Crystal	Symmetry	System	Functional	Lowest optical-branch frequency at the BZ center (negative for an imaginary mode) [1/cm]
tetragonal Ag5Hf	P4/mmm	+1% equibiaxial strain in (001)	MACE-MPA-0 (machine-learned potential)	55.50